We ran r2SCAN's bands fitted to HSE06's (with spin-orbit coupling) on ilmenite-type sodium bismuthate and found that its HSE06+SOC band gap of the bands used is 2.70 eV.
When UGa2 [P6/mmm] is calculated with r²SCAN, the magnetic moment is 0.00 Bohr magnetons per atom. As measured, it has a saturation moment per atom of 0.903 μB (hexagonal, single crystal, 4.2 K, easy direction).
When the (001) Y₂S surface [No. 129] is calculated with r²SCAN, the electron work function is 2.96 eV.
When Mg₂Ge₃O₈ [No. 12] is calculated with HSE, the computed smallest direct gap is 5.60 eV and the computed E_gap with SO coupling is 5.32 eV.
We ran G0W0@r2SCAN on LiCu₂Si [No. 225] and found that its hot-electron lifetime at 2 eV (G0W0) is 22.9 fs, its electron IMFP at 2 eV (G0W0) is 18.3 nm, its electron IMFP at 5 eV (G0W0) is 3.8 nm, its G0W0 hole lifetime at 2 eV is 10.3 fs and its hole IMFP at 2 eV (G0W0) is 5.3 nm.
When Hg₂CdTeSe₂ [No. 119] is calculated with HSE06 with spin-orbit coupling, the HSE06+SOC band gap is 0.00 eV and the topological gap (HSE06) is 0.00 eV.
When SrRhBi [No. 14] is calculated with r2SCAN+rVV10, the G-modulus is 17 GPa and the E-modulus is 46 GPa.
When In₂MoO₆ [No. 136] is calculated with r2SCAN+U, the magnetic moment is 0.00 Bohr magnetons per atom.
When TaFeGe [No. 62] is calculated with r²SCAN, the minimum Grüneisen parameter of zone-center modes above 50 cm⁻¹ is 0.35, the mode Grüneisen parameter of the highest-frequency zone-center phonon is 1.63, the frequency shift per unit pressure of the highest Gamma-point phonon is 2.84 cm⁻¹ per GPa, the highest zone-centre vibrational wavenumber excluding the longitudinal-optical (LO) shift is 319 1/cm, the pressure slope dν/dP of the highest-wavenumber Raman band is 2.76 cm⁻¹ per GPa and the bulk modulus under hydrostatic pressure is 183 GPa.
When the (100) TaMn₃Ni₁₂ surface [No. 229] is calculated with r²SCAN, the surface energy σ is 2.55 J/m2.
We ran r2SCAN+rVV10 on Cu₂HgGeTe₂Se₂ [No. 5] and found that its Λ at κ_cum/κL = 0.5 (r2SCAN phonon BTE, 300 K) is 51.5 nm and its 4-phonon to total scattering rate ratio for heat-carrying modes (phonon BTE, r2SCAN, 300 K) is 23.0 %.
We ran derived from AMSET without the carriers' screening of phonons (r2SCAN's bands fitted to HSE06's, with spin-orbit coupling), and from the phonons' Boltzmann equation (r2SCAN) on GaO (gallium monoxide) [No. 44] and found that its n-type zT_max at 900 K with κ_lat extrapolated from 300 K is 0.0314.
When Pd₂Al₁₃ [No. 2] is calculated with r²SCAN, the ρ is 4.02 g/cm^3, the signed distance to the hull of all other phases (positive above) is 56 meV atom⁻¹, the atomization energy per atom is 3.87 eV/atom and the density of states at the Fermi level is 0.33 per eV per atom.
When P₄O₈ (phosphorus tetroxide) [No. 15] is calculated with HSE06+D3, the magnetic moment is 0.00 Bohr magnetons per atom.
When olivine-type Mn₂SiS₄ [No. 62] is calculated with Boltzmann equation in the hybrid HSE06, the wave-like tunneling fraction of κL at room temperature from the Boltzmann transport equation with HSE06 is 12.37 % and the phonon ⟨Γ/ω⟩ at room temperature (HSE06, BTE) is 2.96 %.
When Y2MnFeO6 [P21/c] is calculated with r2SCAN+U, the maximum local magnetic moment is 3.94 μ_B and the ferromagnetic stabilization energy relative to the lowest competing magnetic order is -73 meV per magnetic atom.